DFT results

Crystal & System & Method & Remark & Result \\
\hline
gas-phase reaction Hf(OH) → Hf + OH & - & ωB97M(2)//PBE0-D3(BJ) & not checked against measurements; spin-orbit coupling is treated only roughly & bond dissociation enthalpy (BDE) at 298 K 536.6 kJ/mol \\
gas-phase reaction Ge(allyl)Me3 → GeMe3 + allyl & - & CCSD(T)//PBE0-D3(BJ) & not checked against measurements; the program warned about an electronic state & bond dissociation enthalpy (BDE) at 298 K 280.3 kJ/mol \\
the gas-phase reaction MoO(NEt2)4 → MoO(NEt2)3 + NEt2 & - & PBE0-D3(BJ) & not checked against measurements & bond dissociation enthalpy (BDE) at 298 K 133.2 kJ/mol; ΔS of reaction at T = 298 K and p = 1 bar 251 J/(mol K) \\
gas-phase reaction ZrF4(CO) → ZrF4 + CO & - & ωB97M(2)//PBE0-D3(BJ) & not checked against measurements & bond dissociation enthalpy (BDE) at 298 K 27.8 kJ/mol \\
gas-phase reaction TaCl5(py) → TaCl5 + pyridine & py: pyridine & r2SCAN-D4//PBE0-D3(BJ) & not checked against measurements & bond dissociation enthalpy (BDE) at 298 K 113.7 kJ/mol \\
the gas-phase reaction ScHCl2 → ScCl2 + H & - & r2SCAN-D4//PBE0-D3(BJ) & not checked against measurements & bond dissociation enthalpy (BDE) at 298 K 282.8 kJ/mol \\
gas-phase reaction SbMe2(NEtMe) → SbMe2 + NEtMe & - & PBE0-D3(BJ) & not checked against measurements & bond dissociation enthalpy (BDE) at 298 K 207.8 kJ/mol; ΔS of reaction at T = 298 K and p = 1 bar 189 J/(mol K) \\
gas-phase reaction GeCl3(Me-amd) → GeCl2(Me-amd) + Cl & Me-amd: N,N'-dimethylacetamidinato & ωB97M(2)//PBE0-D3(BJ) & - & bond dissociation enthalpy (BDE) at 298 K 372.9 kJ/mol \\
the gas-phase reaction ZnHEt → ZnEt + H & - & r2SCAN-D4//PBE0-D3(BJ) & - & bond dissociation enthalpy (BDE) at 298 K 317.3 kJ/mol \\
gas-phase reaction RuH2(PF3)4 → RuH(PF3)4 + H & - & ωB97M-V//PBE0-D3(BJ) & not checked against measurements & bond dissociation enthalpy (BDE) at 298 K 322.1 kJ/mol; reaction Gibbs energy, Δ_rG, at T = 298 K and p = 1 bar 289 kJ/mol; reaction Gibbs energy, Δ_rG, at T = 500 K and p = 1 bar 266 kJ/mol; reaction Gibbs energy, Δ_rG, at T = 700 K and p = 1 bar 243 kJ/mol \\
the gas-phase reaction InCl2(acac) → InCl2 + acac & acac: acetylacetonato & CCSD(T)//PBE0-D3(BJ) & not checked against measurements & bond dissociation enthalpy (BDE) at 298 K 365.4 kJ/mol \\
gas-phase reaction MgCp2(C2H4) → MgCp2 + C2H4 & - & ωB97M(2)//PBE0-D3(BJ) & not checked against measurements; a ligand is only loosely held & bond dissociation enthalpy (BDE) at 298 K 4.1 kJ/mol \\
the gas-phase reaction SiH3I → SiH2I + H & - & CCSD(T)//PBE0-D3(BJ) & - & bond dissociation enthalpy (BDE) at 298 K 375.5 kJ/mol \\
gas-phase reaction TiCp2(OH)2 → TiCp2(OH) + OH & - & ωB97M(2)//PBE0-D3(BJ) & not checked against measurements & bond dissociation enthalpy (BDE) at 298 K 338.2 kJ/mol \\
gas-phase reaction BMe2(OMe) → BMe2 + OMe & - & ωB97M(2)//PBE0-D3(BJ) & not checked against measurements & bond dissociation enthalpy (BDE) at 298 K 574.2 kJ/mol \\
gas-phase reaction NHI2 → NI2 + H & - & PBE0-D3(BJ) & not checked against measurements & bond dissociation enthalpy (BDE) at 298 K 341.8 kJ/mol; ΔS of reaction at T = 298 K and p = 1 bar 111 J/(mol K) \\